First-principles data

Co$_5$FeNi$_2$ [I4/mmm, tetragonal], (1 0 0)-oriented surface, 3.5 Å thick by r²SCAN → surface formation energy 2.40 J/m^2
CaMgPd [Pnma, orthorhombic], (1 0 0)-oriented surface, 14.5 Å thick by GGA-PBEsol → surface formation energy 1.10 J/m^2
AlSi$_2$Zr$_2$ [Immm, orthorhombic], (1 0 0)-oriented surface, 5.8 Å thick by HSE (remark: doubtful: it includes the strain energy of another functional's geometry) → surface formation energy 1.97 J/m^2
AlY [Cmcm, orthorhombic], (0 0 1)-oriented surface, 11.0 Å thick by DFT-LDA (remark: doubtful: it includes the strain energy of another functional's geometry) → surface formation energy 1.32 J/m^2
AgAlMg$_6$ [I4/mmm, tetragonal], (1 0 0)-oriented surface, 6.7 Å thick by MACE-MPA-0 (machine-learned potential) → surface formation energy 0.70 J/m^2
AgCaGaMg [F$\bar{4}$3m, cubic], (1 1 0)-oriented surface, 4.9 Å thick by vdW-DF3-opt2 (remark: doubtful: it includes the strain energy of another functional's geometry) → surface formation energy 0.75 J/m^2
Cs$_2$NaO$_4$V [P2$_1$/m, monoclinic], (0 1 0)-oriented surface, 9.2 Å thick by PET-OMAD-S (machine-learned potential) → surface formation energy 0.36 J/m^2
AuPSr [I$\bar{4}$m2, tetragonal], (1 0 0)-oriented surface, 6.4 Å thick by r2SCAN+SOC (remark: doubtful: it includes the strain energy of another functional's geometry) → surface formation energy 1.01 J/m^2
CF$_2$N$_2$Sr$_2$ [P$\bar{3}$m1, trigonal], (11$\bar{2}$0)-oriented surface, 10.0 Å thick by r²SCAN → surface formation energy 0.62 J/m^2
LiRhSe$_2$ [P$\bar{3}$m1, trigonal], (10$\bar{1}$0)-oriented surface, 13.0 Å thick by PET-MAD-S 1.6 (machine-learned potential) → surface formation energy 0.79 J/m^2
ordered Hg$_{0.5}$Zn$_{0.5}$Te [Pna2$_1$, orthorhombic], (1 0 0)-oriented surface, 3.8 Å thick by GGA-PBEsol → surface formation energy 0.20 J/m^2
GaMnRh$_2$ [Fm$\bar{3}$m, cubic], (1 1 0)-oriented surface, 8.4 Å thick by GGA-PBEsol → surface formation energy 2.14 J/m^2